orthorhombic YBeC5 (Amm2), (102) surface plane by DFT (r2SCAN) -> surface energy per unit area 1.39 J/m^2
monoclinic NiPtP4 (P21/c), (10-1) surface plane, NSP calculation by DFT (r2SCAN) -> surface energy per unit area 1.53 J/m^2
triclinic Cs2CdTiMo4O16 (P-1), (001) surface plane by DFT (r2SCAN) -> surface energy per unit area 0.20 J/m^2
LiBiSe2 (P41212), (101) surface by DFT (r2SCAN) -> surface energy per unit area 0.25 J/m^2